DFT results

Q: What does PBEsol give for a neutral Te interstitial in Ca6LaTe8 (space group I4/mmm) (30-atom cell, from the pure elements) (remark: doubtful: a missing or small moment may come from starting with too little spin, or none)?
A: The defect formation enthalpy ΔHf is 0.50 eV.

Task: estimate the PET-OMat-S (machine-learned potential) result for a neutral N self-interstitial in V3N2 (space group R-3c, rhombohedral) (40-atom cell, V-rich).
Answer: defect formation enthalpy ΔHf 1.93 eV